Calculated properties

monoclinic Bi2HgSe2Cl4 (space group C2/m, No. 12) | DFT (r2SCAN) | calculated density: 5.76 g/cm3 | formation energy ΔEcp relative to the most competing phases: 81 meV/atom | cohesive energy: 2.47 eV/atom
orthorhombic perovskite potassium niobate | DFT (r2SCAN) | calculated density: 4.59 g/cm3 | formation energy ΔEcp relative to the most competing phases: -65 meV/atom | cohesive energy: 5.94 eV/atom; vs expt.: density = 4.621 g/cm³ (orthorhombic, single crystal)
trigonal Rb2PdC2 (space group P-3m1, No. 164) | r²SCAN+rVV10 | calculated density: 3.87 g/cm3 | formation energy ΔEcp relative to the most competing phases: 6 meV/atom | cohesive energy: 4.32 eV/atom
YP12I3 (space group P-1) | r²SCAN+rVV10 | calculated density: 3.50 g/cm3 | cohesive energy: 3.57 eV/atom
melilite-type Ca2BeSi2O7 | DFT (r2SCAN) | calculated density: 3.12 g/cm3 | formation energy ΔEcp relative to the most competing phases: -11 meV/atom | cohesive energy: 6.34 eV/atom; vs expt.: density = 3.113 g/cm³ (gugiaite)
orthorhombic Cs2Sn2O3 (space group Pmmn, No. 59) | DFT (LDA) | calculated density: 5.45 g/cm3; vs expt.: Cs2Sn2O3 (orthorhombic, Pnma): density = 4.84 g/cm³
orthorhombic potassium pentafluoroantimonate(III) (K2SbF5) (space group Cmcm, No. 63) | r²SCAN+rVV10 | calculated density: 3.77 g/cm3 | formation energy ΔEcp relative to the most competing phases: -45 meV/atom | cohesive energy: 4.00 eV/atom
MgHfAs2 (space group R-3m) | DFT (r2SCAN) | calculated density: 7.14 g/cm3 | DOS at EF: 0.147 per eV per atom
stannite Cu2HgGeS4 (space group I-42m, No. 121) | r²SCAN+rVV10 | calculated density: 5.59 g/cm3 | formation energy ΔEcp relative to the most competing phases: -1 meV/atom | cohesive energy: 3.55 eV/atom; vs expt.: density = 5.5339 g/cm³ (low-temperature tetragonal, calculated from X-ray cell)
ZrSeS (space group F-43m) | DFT (r2SCAN) | calculated density: 4.42 g/cm3 | cohesive energy: 5.40 eV/atom
HgZnCr2O8 (space group C2/m) | DFT (r2SCAN) | calculated density: 5.14 g/cm3 | formation energy ΔEcp relative to the most competing phases: -1 meV/atom | cohesive energy: 4.19 eV/atom
BaSmNi2O6 (space group P4/mmm) | DFT (r2SCAN) | calculated density: 7.44 g/cm3 | formation energy ΔEcp relative to the most competing phases: 116 meV/atom | DOS at EF: 0.17 per eV per atom